First-principles data

ωB97M-V//r2SCAN+rVV10 run on α-cristobalite SiO2(101) with 4.9 single Si-OH groups per nm², reaction B-O-H* + HfCl4 → B-O-HfCl3* + HCl (next cycle's ligand exchange; following O-H* + BCl3 → O-BCl2* + HCl and then O-BCl2* + H2O → O-BCl(OH)* + HCl and then O-BCl(OH)* + H2O → O-B(OH)2* + HCl; the grafted B is bonded to one O of the surface), A = 1.63 nm² per surface cell (remark: r2SCAN+rVV10 missed its lab check on barriers) finished: activation barrier (from the adsorbed state) = 0.83 eV, transition-state energy (relative to the separated reactants) = -0.41 eV, reverse barrier (from the adsorbed products) = 0.33 eV, overall barrier (largest rise from any state to a later one, desorption included) = 1.04 eV